Simulation summary

Task: estimate the PBEsol (partly with r²SCAN force constants) + T-matrix and Boltzmann transport result for a Na(i) center in 4H-carborundum (4H phase, 1 × 10^20 cm^-3 of defects with charge +1, ignoring phonon scattering by free carriers) (remark: the same calculation in r2SCAN missed its lab check on dopants that give free carriers; the defect's scattering is probably a little low; from a small supercell, whose images affect the defect strongly).
Answer: 300 K lattice thermal conductivity k_⊥c 296 W/m-K and lattice thermal conductivity along the c axis at 300 K 257 W/m-K